Calculations on the chlorine-on-oxygen substitutional defect in amorphous indium-gallium-zinc oxide (In:Ga:Zn molar ratio of 4:2:3) (site average) with hybrid DFT (HSE06) (remark: a learned potential made the glass; not checked against measurements; a lower hop is often missed; one hop doesn't show how mobile it is) yield a lowest E_m for one Cl hop, q = +1 of 1.54 eV.
Calculations on Ag incorporated on the In sublattice in cubic In2O3 (6-fold O-coordinated In site, mean distance 2.18 Å, total magnetic moment 0 μB for q = +2 and 1 μB for q = +1) with HISS (remark: a lower electronic state was found; from an extrapolated curve; such barriers missed their lab check, and real ones can be far lower) yield a classical thermal barrier for electron capture from the 1D configuration-coordinate model, starting charge state +2 of 1.00 eV.
With DFT (r2SCAN), we obtain for cleavage along a (10-10) plane doped with Te at N sites in AlN (aluminum nitride) (P63mc) (wurtzite (B4), planar density of Te: 1.62 at./nm² (1 per 4 planar primitive cells), electrically neutral cell, cut through the 1.79 Å interlayer gap, termination: Al and N on both sides, Te in the crystal, pre-cleavage) a Bader charge on Te of -1.54 e, a shortest Te-Al interatomic distance of 2.406 angstrom, a magnetic moment on the Te atom of 0.00 μ_B and a sheet-normal dilatation of 0.21 angstrom.
With PBEsol on r2SCAN geometries, we obtain for amorphous LaAlO3 with one added Ni atom (total charge -1, E_F halfway between the band edges, sample mean over cells with the metal at each cell's lowest-energy site) (remark: not checked against measurements; a learned potential made the glass; charge or spin leaves the guest in some cells) an E_sol vs. bulk Ni of 3.33 eV and a solution energy relative to an isolated Ni atom of -2.13 eV.
Calculations on the recoil ejection of Mo from the surface of H/Mo(110) at a coverage of 14.3 atoms/nm² (0 K, 0.84 nm² cell, Mo kicked outward along the normal, 10 Mo-Mo and 3 Mo-H bonds to the surface, 1.08 Å below the topmost atom) with RPBE on r2SCAN geometries (remark: the same calculation in r2SCAN missed its lab check on differences between elements' cohesive energies) yield an energy cost of removing a neutral molybdenum atom with all atomic positions fixed of 7.54 eV.
Calculations on Cd incorporated on the Si sublattice in 4H-SiC (4H polytype, hexagonal Si site, charge state +1, 3 unpaired electrons, free-carrier scattering neglected, defect concentration 1×10²⁰ cm⁻³, T = 300 K, RTA) with PBEsol (partly with r2SCAN force constants) + T-matrix and Boltzmann transport (remark: the same calculation in r2SCAN missed its lab check on dopants that give free carriers; the defect's scattering is probably a little low; leaves out scattering by the defect's spin or reorientation; from a small supercell, whose images affect the defect strongly; sensitive to a small gap between the defect's levels) yield a frequency below which phonons carry 50% of the heat of 2.7 THz and a phonon MFP at 50% thermal conductivity accumulation of 240 nm.
Calculations on the 15 O atoms (those within 4 Å of the defect) at an O vacancy holding one H (charge -1; as H on metal; the missing O was bonded to 1 In and 2 Zn; nearest metals Zn at 1.6 Å, Zn at 1.8 Å, In at 1.8 Å, In at 2.8 Å and Zn at 2.8 Å) in amorphous In-Ga-Zn-O (In:Ga:Zn = 1:1:4) with DFT (r2SCAN) (remark: not checked against measurements; a learned potential made the glass; metals trap two of the electrons, and in HSE06 such forms are almost never as stable as charge +1; without the cell's charged background, about 0.2 eV higher per unit of positive charge) yield a site-averaged initial-state O 1s CLBE shift relative to the same sites without the defect of -0.12 eV.
With DFT (r2SCAN), we obtain for Sc on Hf's site next to Si on Hf's site in monoclinic HfO2 (P21/c) (in its lowest form at each charge) (remark: not checked against measurements) a (-2/-1) charge transition level above the VBM of 4.01 eV, a pressure coefficient of ε(-1/-2) − E_V of 28 meV/GPa and a pressure coefficient of the depth of the (-1/-2) charge transition level below the conduction band edge of -23 meV/GPa.